formula, system, functional, remark, stable charge state at the Si VBM [e], most stable charge state for a Fermi level at the Si conduction-band edge [e]
H interstitial close to the Si(110)/SiO2 interface, "0.0 Å into the Si from interface 2, bonded to 1 O at charge +1, bonded to 1 Si at charge -1", HISS, one site in one model; shallow levels aren't counted; its depth differs with its charge, 1, -1